Calculated properties

r2SCAN run on MgGe₂Zn₂O₅ (R3m, #160) finished: density = 4.567 g/cm³, mean distance to the nearest neighbour = 1.983 Å, lattice constant a = 3.232 Å, lattice constant c = 45.87 Å, mean distance from the Ge site to its 4 nearest neighbours = 2.285 Å
r2SCAN run on tetragonal KHF₂ finished: density = 2.446 g/cm³, mean distance to the nearest neighbour = 1.538 Å, lattice constant a = 5.615 Å, lattice constant c = 6.727 Å, mean distance from the F site to its first shell of neighbours = 1.138 Å [observed: density = 2.37 g/cm³ (α, relative density), a = 5.68, c = 6.82 Å (F5_2 type)]